Hᵢ–F_O in m-O₂Zr (charge +1, spin 1/2, on the O site with 3 Zr at a mean 2.09 Å, about C1 symmetry, nucleus: Zr with 7 O at 2.07 to 2.31 Å, 3.31 Å from the atom with the most spin) was studied in hybrid DFT (HSE06) (remark: hardly checked against measurements for such a metal; this charge is never the stable one; the orbital term is left out, and may be large; the isotropic part lacks core polarization), where its Zr-91 spin-dipolar hyperfine constant A_dip (A∥ = A_iso + 2A_dip) equals -1.60 MHz.